Calculated properties

At the GGA-PBEsol level, a (010) slab of ordered W₀.₅Mo₀.₅ (Cmmm, orthorhombic) (d_slab = 6.7 Å) shows a surface energy σ of 3.44 J/m^2. At the GGA-PBE level, ordered InBr₀.₂₅Cl₀.₂₅I₀.₅ (Cm, monoclinic) (remark: doubtful: it includes the strain energy of another functional's geometry) shows an excess enthalpy over a mechanical mixture of C2/m In₂ClI and C2/m In₂BrI of 1.478 meV per atom. According to GGA-PBEsol, a (110) slab of PbRuFe₂ (Fm-3m, cubic) (d_slab = 6.5 Å) has a surface energy σ of 1.10 J/m^2. According to GGA-PBEsol, a neutral W vacancy (next to 2 Ge and 8 Si) in W3Ge2Si4 (Fmm2) (27-atom cell, from the pure elements) has an E_f of 2.99 eV.